InAlPSb in R3m, +2% biaxial strain in the (0001) plane / CHGNet 0.3.0 (machine-learned potential) (remark: doubtful: it relaxed to a cell whose proportions differ from the given one's by over 8%) / E_strained − E_unstrained: 2.801 meV/atom / mean in-plane stress σ∥ (positive = tensile): 0.753 GPa
Ba2ZrTiO6 in P4/mmm, +2% uniaxial strain along [110] / rigid-ion Morse (force field) / E_strained − E_unstrained: 4.114 meV/atom / stress along the uniaxial loading direction (positive for tension): 4.724 GPa
Cd2SSe in P-4m2, +1% uniaxial strain along [100] / PBEsol+D3 / E_strained − E_unstrained: 0.358 meV/atom / stress along the uniaxial loading direction (positive for tension): 0.439 GPa
SiC (carborundum) in P3m1, -1.2% biaxial strain in the (10-10) plane / PET-MAD-S 1.6 (machine-learned potential) / E_strained − E_unstrained: 4.972 meV/atom / mean in-plane stress σ∥ (positive = tensile): -6.412 GPa